Within optPBE-vdW, the (101̄1) surface of Ni₂IrSb₆ (P3̄1m) (thickness t = 11.3 Å) is found to have an average DOS within approximately ±0.2 eV of the Fermi level of 0.465 states/eV per atom.
Within DFT-r2SCAN, a neutral Sn vacancy (site 2 of 6) in Si7GeSn6 (Imm2) (28-atom cell, from the pure elements) (remark: doubtful: a reported test of magnetic order or of stability may not show what is said of it) is found to have a formation energy E_f of 2.10 eV.
The (101) surface of Co₄YBaP₄ (P4/mmm) (thickness t = 10.6 Å) was studied in HISS, where its calculated Eg equals 0.00 eV.
Within PET-OMat-S+D3(BJ) (machine-learned potential), the Cd_Al defect (site 3 of 3) in Al₃InSc₂N₆ (Pmm2) (1 in every 12 substituted) is found to have a substitutional energy of 5.38 eV.
Within rMS-RPBEl, the (110) surface of TaZr₃Si₂ (Fmm2) (thickness t = 6.8 Å) is found to have a work function of 3.19 eV.
The neutral Hᵢ defect in NiFe₂V (P4/mmm) (32-atom cell, μi = μi(pure element)) was studied in DFT-PBEsol (remark: doubtful), where its formation energy E_f equals -0.26 eV.
CdZnAg₄Cu₆ (Amm2) was studied in rMS-RPBEl (remark: doubtful: it includes the strain energy of another functional's geometry), where its mixing enthalpy with respect to Cmmm Cu₃Ag₂Zn and Cmmm Cu₃Ag₂Cd equals 5.865 meV atom⁻¹.
Within mBJ, Sb substituting for Te (site 1 of 3) in CdZn4Se2Te3 (Cm) (16.7% Sb) is found to have a calculated maximum bandgap in the neighbourhood of the Fermi energy of 1.553 eV and a calculated E_LUMO − E_HOMO of 0.000 eV.
The N_C defect (site 3 of 5) in Nb₂Si₃C₅ (P3m1) (1 in every 20 substituted) was studied in DFT-HSE06, where its substitutional energy equals -1.92 eV.
Within r2SCAN+D3(BJ), the (112̄0) surface of Y₂CF₂ (P3̄m1) (thickness t = 10.9 Å) is found to have a valence band maximum below the vacuum level of 3.09 eV.
Within DFT-r2SCAN, the neutral Hᵢ defect in Na₃Fr₂Br₅ (C2/m) (supercell of 30 atoms) is found to have a total spin moment per cell of 1 Bohr magnetons.
Within r2SCAN+D3(BJ), the (101̄0) surface of BiInO₂ (P6₃/mmc) (thickness t = 5.8 Å) (remark: doubtful: it includes the strain energy of another functional's geometry) is found to have a specific surface energy of 0.84 J m-2.